Calculations on the reaction O-H* + Hf(OiPr)4 → O-Hf(OiPr)3* + iPrOH (Hf(OiPr)4 = tetraisopropoxohafnium) at a full inhibitor layer of bis(dimethylamino)dimethylsilane (bound by SiMe2(NMe2)2 + H* → SiC4H12N* + C2H7N; 1.7 per nm²) on a-HfO2 slab with 6.7 surface OH per nm² (10 Pa gas pressure, 1.19 nm² cell) with transition-state theory on r2SCAN+rVV10 (remark: not checked against measurements; a surface atom is drawn up, over an unknown barrier; crowded by its periodic images; from a constrained structure, not a true saddle; one patch of a glass that a learned potential made; the top may be a constrained point on the way into the layer; with estimated vibrations) yield an Arrhenius activation energy at 250 °C, relative to the adsorbed state of 1.29 eV, a log10 of the frequency factor for reaction of the adsorbed molecule in s⁻¹ at 250 °C of 11.3 and a log10 of the first-order rate constant for reaction of the adsorbed species, in s⁻¹, at 250 °C of -1.2.
With transition-state theory on r2SCAN+rVV10, we obtain for the reaction [C2H5S]* + Ru(tmm)(CO)3 → [C2H5S]Ru(tmm)(CO)2* + CO (Ru(tmm)(CO)3 = tricarbonyl(trimethylenemethane)ruthenium) at a full inhibitor layer of diethyl sulfide (bound by Et2S → C2H5S* + C2H5*; 2.2 per nm²) on clean TiN(100) surface (10 Pa gas pressure, 1.78 nm² cell) (remark: not checked against measurements; a higher saddle may lie on the way; an unconfirmed saddle; with estimated vibrations) an Arrhenius activation energy at 250 °C, relative to the adsorbed state of 1.82 eV, a log10 of the frequency factor for reaction of the adsorbed molecule in s⁻¹ at 250 °C of 13.1, a log10 of the first-order rate constant for reaction of the adsorbed species, in s⁻¹, at 250 °C of -4.5 and a log10 of the reaction probability at 250 °C of -14.9.
With transition-state theory on HSE06-D3(BJ)//r2SCAN+rVV10, we obtain for the reaction acetone → acetone* (bound by its C and its O, with one of the surface's OH pulled off it and onto the C in the product's settled form) on amorphous Al2O3 with 7.2 OH per nm² (1.11 nm² cell, gas at 10 Pa) (remark: r2SCAN+rVV10 missed its lab check on sticking probabilities; a lower path may exist; includes a surface proton's move; one patch of a glass that a learned potential made; the slab has a lower form) an Arrhenius activation energy at 250 °C, relative to the adsorbed state of 1.15 eV, a log10 of the first-order rate constant for reaction of the adsorbed species, in s⁻¹, at 250 °C of 0.9 and a log10(r_fwd / s⁻¹) per site at 250 °C, reverse reaction neglected of -3.1.
Calculations on the reaction Si(OH)(OtBu)3 → C12H27O4Si* + H* (by O-H scission; Si(OH)(OtBu)3 = tris(tert-butoxy)(hydroxy)silane) on bare Cu(111) (1.48 nm² cell, gas at 10 Pa) with transition-state theory on rev-vdW-DF2//r2SCAN+rVV10 (remark: this method missed its lab check on sticking probabilities) yield an Arrhenius activation energy at 250 °C, relative to the adsorbed state of 0.79 eV, a log10 of the first-order rate constant for reaction of the adsorbed species, in s⁻¹, at 250 °C of 5.1, a log10(k_rev/s⁻¹) at 250 °C of 2.6 and a log10 of the reaction probability at 250 °C of -4.7.
Calculations on the reaction O-H* + Ru(EtCp)2 → O-Ru(EtCp)* + EtCpH (Ru(EtCp)2 = bis(ethylcyclopentadienyl)ruthenium) at a full inhibitor layer of (dimethylamino)trimethylsilane (bound by SiMe3(NMe2) + H* → SiC3H9* + C2H7N; 2.7 per nm²), less one molecule per cell, on amorphous MoO3 with 4.1 OH per nm² (a model of molybdenum's native oxide) (1.46 nm² cell, gas at 10 Pa) with transition-state theory on HSE06-D3(BJ)//r2SCAN+rVV10 (remark: not checked against measurements; a lower path may exist; from a constrained structure, not a true saddle; one patch of a glass that a learned potential made; with estimated vibrations) yield an Arrhenius activation energy at 250 °C, relative to the adsorbed state of 2.88 eV, a log10 of the first-order rate constant for reaction of the adsorbed species, in s⁻¹, at 250 °C of -14.5, a log10(k_rev/s⁻¹) at 250 °C of -1.8 and a log10 of the reaction probability at 250 °C of -23.3.
With transition-state theory on rev-vdW-DF2//r2SCAN+rVV10, we obtain for the reaction Y(MeCp)3 → C18H20Y* + H* (by C-H scission; Y(MeCp)3 = tris(methylcyclopentadienyl)yttrium) at a full inhibitor layer of aniline (bound by aniline → C6H6N* + ½ H2; 2.7 per nm²), less one molecule per cell, on clean (110) surface of tungsten (10 Pa gas pressure, 1.48 nm² cell) (remark: not checked against measurements; an unconfirmed saddle; with estimated vibrations) an Arrhenius activation energy at 250 °C, relative to the adsorbed state of 0.56 eV, a log10 of the first-order rate constant for reaction of the adsorbed species, in s⁻¹, at 250 °C of 7.7, a log10(k_rev/s⁻¹) at 250 °C of 5.8 and a log10 of the reaction probability at 250 °C of 0.0.
With transition-state theory on r2SCAN+rVV10, we obtain for the reaction HfCl4 → HfCl3* + Cl* at a full inhibitor layer of 3-hexyne (bound by hexyne → C6H9* + ½ H2; 3.2 per nm²), less one molecule per cell, on clean (0001) surface of ruthenium (10 Pa gas pressure, 1.57 nm² cell) (remark: not checked against measurements; from a constrained structure, not a true saddle; the top may be a constrained point on the way into the layer; with estimated vibrations) an Arrhenius activation energy at 250 °C, relative to the adsorbed state of 0.05 eV and a log10 of the frequency factor for reaction of the adsorbed molecule in s⁻¹ at 250 °C of 12.4.
With transition-state theory on r2SCAN+rVV10, we obtain for the reaction Si-H* + MoF6 → Si-F* + MoHF5 on H-passivated 4H-SiC(0001) with one H atom per top-layer Si (10 Pa gas pressure, 0.98 nm² cell) (remark: this method missed its lab check on sticking probabilities; an electron probably moves on adsorption; on the hexagonally stacked one of this polytype's two terraces) an Arrhenius activation energy at 250 °C, relative to the adsorbed state of 1.27 eV, a log10 of the frequency factor for reaction of the adsorbed molecule in s⁻¹ at 250 °C of 11.2 and a log10 of the first-order rate constant for reaction of the adsorbed species, in s⁻¹, at 250 °C of -1.0.
Calculations on the reaction Mo(CO)2(NO)* + H2 → Mo(CO)(NO)(H2)* + CO on β-Si3N4(0001) with 6.0 OH and 6.0 NH per nm², carrying the product of O-H* + Mo(MeCp)(CO)2(NO) → O-Mo(CO)2(NO)* + MeCpH (10 Pa gas pressure, 1.50 nm² cell) with transition-state theory on optB88-vdW//r2SCAN+rVV10 (remark: not checked against measurements; a higher saddle may lie on the way; the precursor's own reaction is doubtful; the saddle may be that of another motion; the slab has a lower form) yield an Arrhenius activation energy at 250 °C, relative to the adsorbed state of 1.31 eV, a log10 of the first-order rate constant for reaction of the adsorbed species, in s⁻¹, at 250 °C of 1.6, a log10(k_rev/s⁻¹) at 250 °C of 12.3 and a log10 of the reaction probability at 250 °C of -12.9.
With transition-state theory on r2SCAN+rVV10, we obtain for the reaction N-H* + HfCp(NMe2)3 → N-Hf(C5H5)(NMe2)2* + HNMe2 (HfCp(NMe2)3 = (cyclopentadienyl)tris(dimethylamido)hafnium) on α-cristobalite SiO2(101) with 4.9 NH2 per nm² (1.63 nm² cell, gas at 10 Pa) (remark: this method missed its lab check on sticking probabilities; the slab has a lower form; the surface is metastable, as it has a lower form) an Arrhenius activation energy at 250 °C, relative to the adsorbed state of 0.44 eV, a log10 of the frequency factor for reaction of the adsorbed molecule in s⁻¹ at 250 °C of 10.8, a log10 of the first-order rate constant for reaction of the adsorbed species, in s⁻¹, at 250 °C of 6.5, a log10(k_rev/s⁻¹) at 250 °C of 9.6 and a log10 of the reaction probability at 250 °C of -4.7.
With transition-state theory on r2SCAN+rVV10, we obtain for the reaction Mo(PhEt)2 → Mo(PhEt)* + PhEt (Mo(PhEt)2 = bis(ethylbenzene)molybdenum) on a-InGaZnO4 slab with 6.9 surface OH per nm² (10 Pa gas pressure, 1.16 nm² cell) (remark: this method missed its lab check on sticking probabilities; a lower path may exist; an electron probably moves on adsorption; crowded by its periodic images; one patch of a glass that a learned potential made; the slab has a lower form) an Arrhenius activation energy at 250 °C, relative to the adsorbed state of 1.48 eV, a log10 of the frequency factor for reaction of the adsorbed molecule in s⁻¹ at 250 °C of 13.2 and a log10 of the first-order rate constant for reaction of the adsorbed species, in s⁻¹, at 250 °C of -1.1.
With transition-state theory on optB88-vdW//r2SCAN+rVV10, we obtain for the reaction Ge-H* + Ru(tmm)(CO)3 → Ge-Ru(CO)3(tmm·H)* (Ru(tmm)(CO)3 = tricarbonyl(trimethylenemethane)ruthenium) on Si0.5Ge0.5(100)-(2×1) slab with one H adsorbed on each atom of the surface dimers (10 Pa gas pressure, 1.22 nm² cell) (remark: r2SCAN+rVV10 missed its lab check on sticking probabilities; a higher saddle may lie on the way; an unconfirmed saddle; from a constrained structure, not a true saddle; one random arrangement of the alloy) an Arrhenius activation energy at 250 °C, relative to the adsorbed state of 1.36 eV, a log10 of the first-order rate constant for reaction of the adsorbed species, in s⁻¹, at 250 °C of 0.3, a log10(k_rev/s⁻¹) at 250 °C of -4.2 and a log10 of the reaction probability at 250 °C of -12.3.